First-principles data

KRh₃PbS₂ [#166] | r²SCAN | ΔEf: -0.45 eV/atom
RbCrBrCl2 [Ibam] | r²SCAN+U+rVV10 | ΔEf: -1.63 eV/atom
VOCl₂ [#44] | r²SCAN+U | ΔEf: -1.76 eV/atom [measured: VOCl2 (Immm): formation enthalpy -165 kcal/mol, or -1.789 eV/atom (298 K)]
Ti₆Nb₇Mo₃Cu₂ [#99] | r²SCAN | ΔEf: -0.04 eV/atom
GdFe2Ni3 [P6/mmm] | GGA-PBE | ΔEf: -0.19 eV/atom
LiTlO₂ [#122] | r²SCAN | ΔEf: -1.22 eV/atom
Cs₂AgCuBr₆ [#225] | r²SCAN+rVV10 | ΔEf: -1.10 eV/atom
CsAuUTe₃ [#63] | r²SCAN+rVV10 | ΔEf: -0.96 eV/atom
LuZr₂SbO₄ [#123] | r²SCAN | ΔEf: -3.08 eV/atom
Sr2ScO3Cl [P4/nmm] | r²SCAN+rVV10 | ΔEf: -3.40 eV/atom
LaCo₄Ni [#187] | r²SCAN | ΔEf: 0.02 eV/atom
VS4 [Cccm] | r²SCAN | ΔEf: -0.64 eV/atom